Within GLLB-SC, the (110) surface of zinc-blende SnC (F-43m) (7.1 Å film, hydrogen-capped) is found to have a calculated min. direct gap of 3.170 eV.
Within DFT-LDA, an arsenic substitutional on selenium (site 1 of 2) in gamma-GaSe (R3m, rhombohedral) (under -1% of biaxial strain in the (0001) plane, 1 in 14) (remark: doubtful: it includes the strain energy of another functional's geometry) is found to have a substitution energy E_sub of 1.3 eV.
Within SevenNet-0 (machine-learned potential), L12 FeNi3 (Pm-3m) is found to have a formation energy of 0.0 eV atom⁻¹.
Within DFT (PBE), rhombohedral LaYGa2O6 (R32, rhombohedral) (remark: doubtful: the cell and its end members may not have kept one structure) is found to have a mixing energy relative to LaGaO3 and YGaO3 in the R-3c structure of 9.274 meV atom⁻¹.
Within DFT (PBEsol), the (11-20) surface of MoP (P-6m2) (6.5 Å film) is found to have a work function of 4.6 eV.
Within PET-OMat-S (machine-learned potential), cubic Sc2ZnAl (Fm-3m, cubic) is found to have a formation energy of -0.4 eV atom⁻¹.
A sheet of Pt2Pd2Se4TeS3 was studied in MS2 (remark: doubtful: it includes the strain energy of another functional's geometry), where its mixing enthalpy ΔH_mix with respect to PtPdSe2S2 and PtPdSe2Te2 in the same 2D structure equals 5.563 meV atom⁻¹.
Within r2SCAN+D3(BJ), trirutile MgBi2O6 is found to have an atomic volume of 13 Å^3/atom.
A neutral scandium monovacancy (site 3 of 3) in orthorhombic Sc3InAlN5 (Imm2, orthorhombic) (30-atom cell, from the pure elements) was studied in DFT (PBE), where its formation energy E_f equals 8.8 eV.
Within PBE+D3(BJ), orthorhombic Ta2NiSe5 is found to have a lattice constant a of 3.443 Å, a b of 12.68 Å, a lattice constant c of 15.56 Å, a ρ of 7.969 g/cm3, a mean nearest-neighbor separation of 2.466 Å and a mean interlayer d-spacing of 6.342 Å.
a tetragonal CoPtNi(110) slab (I4mm, tetragonal) (9.3 Å film) was studied in r2SCAN meta-GGA, where its magnetization M equals 1.0 μB per atom.
Within DFT (PBE), an orthorhombic WNb(010) slab (Cmmm, orthorhombic) (9.1 Å film) is found to have a mean nearest-neighbor separation of 2.742 Å, a slab thickness d between the centres of the outermost atoms of 6.907 Å and a separation of the closest pair of atoms of 2.679 Å.
monoclinic Sb4Se3Te3 (Pm, monoclinic) was studied in DFT-LDA, where its electron band mass equals 0.25 m_e.
The (11-20) surface of Li2NbBiO6 (R-3) (10.5 Å film) was studied in HSE06@PBE, where its ionization energy equals 8.4 eV.
Within PBEsol+D3, a sulfur substitutional on arsenic in trigonal InGaNAs (P3m1, trigonal) (25% S) is found to have a DOS near EF (about ±0.4 eV) of 0.257 states/eV per atom.
Within DFT (PBE), an orthorhombic TiSi(010) slab (Cmmm, orthorhombic) (12.7 Å film) is found to have a work function of 3.6 eV.